First-principles data

Task: estimate the PBEsol result for BaBSiH (P3m1).
Answer: N(E) within ~0.2 eV of EF 0.096 states/eV per atom

Task: estimate the r²SCAN result for La2CH2 (I-4m2) (at 8 GPa).
Answer: relative change in volume ΔV/V0 -20.02 %